## single Co adatom on Cu(111) with 0.25 ML W substituted into the top layer
r2SCAN+rVV10 results
remark: this method missed its lab check on metal adatoms; the adatom is metastable, as it's lower once it enters or rearranges the surface; functionals disagree on its spin; the added element's arrangement is assumed
adsorption energy from the free atom (negative if bound): -3.693 eV